* Ca3SiN [#221]: r²SCAN enthalpy of formation -0.75 eV per atom
* Cu4Dy4K2S9 [#12]: r²SCAN enthalpy of formation -1.66 eV per atom
* AlAuPt2 [#123]: r²SCAN enthalpy of formation -0.58 eV per atom
* Th4EuAs5 [#12]: r2SCAN+rVV10 enthalpy of formation -1.63 eV per atom
* MgSc4Y [#123]: r²SCAN enthalpy of formation 0.04 eV per atom
* Ag4La3P4O2 [#139]: r²SCAN enthalpy of formation -1.43 eV per atom
* RuAgK2Br6 [#166]: r2SCAN+rVV10 enthalpy of formation -1.00 eV per atom
* Ir3La2Ca3O14 [#12]: r²SCAN enthalpy of formation -2.22 eV per atom
* Au3Cu12Pd [#123]: r²SCAN enthalpy of formation -0.06 eV per atom
* RhRu [#187]: r²SCAN enthalpy of formation 0.03 eV per atom
* Mg3Rh2Pt [P-3m1]: r²SCAN enthalpy of formation -0.65 eV per atom
* Fr2CdFeC6N6 [#225]: r²SCAN enthalpy of formation -0.18 eV per atom
* Th2CeLi3Te6 [#12]: r2SCAN+rVV10 enthalpy of formation -1.33 eV per atom
* Ba2HfZrN4 [P4mm]: r²SCAN enthalpy of formation -1.55 eV per atom
* Bi3Te4 [R-3m]: r2SCAN+rVV10 enthalpy of formation -0.19 eV per atom
* K2NaV5O14·5H2O [#2]: r²SCAN enthalpy of formation -1.92 eV per atom